Calculated properties

Calculations on Nb4Pd8TlInGa2 (space group Fmmm) with optB88-vdW (remark: doubtful: it includes the strain energy of another functional's geometry) yield an energy of mixing from Nb2Pd4InGa and Nb2Pd4TlGa in the Pmmm structure of 1.639 meV/atom. With PET-OMAD-S (machine-learned potential), we obtain for a (001) slab of intermetallic Pt2Cu (space group Pnma) (8.1 Å film) a surface energy of 1.9 J/m². Calculations on LaPd2RhSn3Y2 (space group Amm2) with PET-OMat-S (machine-learned potential) (remark: without LO-TO splitting) yield a top optical phonon of 187 cm⁻¹. Calculations on a (100) slab of AsIn6P5 (space group C2) (18.8 Å film) with r²SCAN yield an electron affinity of 4.2 eV. With r²SCAN, we obtain for a selenium substitutional on oxygen (4-fold site) in Ca5Ir3O12 (calcium iridium oxide) (space group P-62m) (1 in 24) a lattice constant a of 9.462 Å, a lattice constant c of 3.212 Å, a mean distance from the doped site to its 2 nearest neighbours of 2.411 Å and a change in volume per atom of 3.090 %. Calculations on a rhenium substitutional on silicon in silica (SiO2) (space group P6322) (25% Re) with r²SCAN (remark: doubtful: the cell's symmetry or starting geometry may have kept it from a lower structure) yield a calculated gap between filled and empty levels of 0.000 eV. With HSE, we obtain for silver tetrabromomercurate (Ag2HgBr4) (space group I-42m) a lattice constant a of 6.292 Å and a lattice constant c of 12.12 Å. With r²SCAN, we obtain for a neutral vacant zirconium site (site 3 of 8) in Zr7As4 (zirconium arsenide) (space group P-1) (44-atom cell, Zr-rich) a defect formation energy of 2.4 eV.